| Crystal | Symmetry | Method | Remark | Excess enthalpy over a mechanical mixture of I4/mmm UFe2P2 and I4/mmm LiFe2P2 [meV/atom] |
|---|---|---|---|---|
| LiUFe4P4 | Cmmm | TM | doubtful: it includes the strain energy of another functional's geometry | -0.294 |